DFT results

Task: estimate the HSE12s result for francium indium telluride (FrInTe2) in No. 194.
Answer: calculated minimum direct band gap 1.214 eV

Task: estimate the r²SCAN result for Cs2PbCl2At2 in No. 139.
Answer: a 5.732 angstrom, c 19.48 angstrom, volumetric mass density 5.003 g/cm^3, average nearest-neighbour interatomic distance 3.247 angstrom, shortest At–X distance (X in the first shell) 3.291 angstrom and longest At bond length in the first coordination shell 3.291 angstrom

Q: What does r²SCAN give for ruthenium nickel silicide (RuNi2Si3) in No. 123?
A: The atomic volume is 11 A^3/atom.

Q: What does optB86b-vdW give for caesium graphite in No. 191?
A: The density of states within about 0.2 eV of the Fermi energy is 0.216 states/eV per atom.

Q: What does MACE-MPA-0 (machine-learned potential) give for Pb2PtSeS2 in No. 15?
A: The formation enthalpy is -0.3 eV/atom.

Task: estimate the PBEsol+DMFT result for the Sc-Pt-Pd compound Sc2PtPd in No. 225.
Answer: largest persistent d-electron local moment in the paramagnet 0.019 μ_B, max. d-shell μ_inst 0.738 μ_B and quasiparticle mass renormalization 1.005

Q: What does SevenNet-0+D3(BJ) (machine-learned potential) give for In2NP in P3m1 (-0.75% biaxial strain in the (0001) plane) (remark: without LO-TO splitting)?
A: The highest optical phonon frequency at Γ is 476 cm^-1.

Task: estimate the r²SCAN result for rubidium hexafluorotantalate(V) in No. 225 (+1% uniaxial deformation along [111]).
Answer: calculated band gap 7.3 eV

Task: estimate the HSE result for Ti2PdAl3 in R-3m.
Answer: density of states within about 0.2 eV of the Fermi energy 0.344 states/eV per atom, DOS spin polarization near E_F -11.36 % and largest local spin magnetic moment μ_spin 1.098 μ_B

Q: What does r2SCAN+D3(BJ)-ATM give for lithium cadmium iodide (Li2CdI4) in No. 111 ((001)-plane biaxial strain: -1.2%)?
A: The static dielectric constant κ is 6.

Q: What does GGA-PBEsol give for MgCN2 in P63/mmc (+0.75% shear strain between [1-100] and [11-20])?
A: The strain-induced change in total energy is 0.094 meV/atom and the stress in shear is 0.384 GPa.

Task: estimate the GGA-PBEsol result for magnesium iron oxide (MgFe2O3) in No. 71.
Answer: atomic volume 9 A^3/atom

Q: What does BEEF-vdW give for lead silicide (Pb2Si3) in No. 166?
A: The atomic volume is 29 A^3/atom.

Q: What does r²SCAN give for gallium aluminum phosphide (GaAlP2) in No. 12 (remark: without LO-TO splitting)?
A: The highest optical phonon frequency at Γ is 469 cm^-1.

Q: What does BLYP give for the Li-Ti-Rh-Pb compound LiTiRhPb in No. 216 (remark: doubtful)?
A: The one-third of the trace of the high-frequency dielectric tensor is 26.02 and the isotropically averaged refractive index n(λ → ∞) is 5.101.

Q: What does r²SCAN give for Mg2LaTaO6 in R-3 (remark: doubtful)?
A: The effective mass of electrons is 1.26 m_0.